At the transition-state theory on optB88-vdW//r2SCAN+rVV10 level, the reaction [C8H17S]* + HfCp(NMe2)3 → NMe2* + [C8H17S]Hf(C5H5)(NMe2)2 (HfCp(NMe2)3 = (cyclopentadienyl)tris(dimethylamido)hafnium) at a full inhibitor layer of 1-octanethiol (bound by OctSH + OH* → C8H17S* + H2O; 4.2 per nm²) on amorphous HfO2 with 6.7 OH per 100 Å² of surface (1.19 nm² cell, gas at 10 Pa) (remark: not checked against measurements; from a constrained structure, not a true saddle; one patch of a glass that a learned potential made; the final products' energy is unknown; with estimated vibrations) shows a log10 of the net turnover frequency in s⁻¹ at 150 °C, neglecting competing reactions of -49.7, a log10 of the net turnover frequency in s⁻¹ at 250 °C, neglecting competing reactions of -41.6 and a log10 of the net turnover frequency in s⁻¹ at 350 °C, neglecting competing reactions of -36.1.